Computed values

compound & system & functional & remark & product-state energy with the free molecule plus empty glass as the zero of energy (negative = more stable) [eV] \\
\hline
amorphous ZrSiO4 & reaction Si-O + H2O → Si-OH + H-O of one molecule with one Si-O bond, lowest found in a search over such bonds & rev-vdW-DF2 on r2SCAN+rVV10 geometries & the same calculation in r2SCAN+rVV10 missed its lab check on reaction energies; a learned potential made the glass; the search is unsure in glasses with a metal; the attacked bond doesn't fully break & -0.82 \\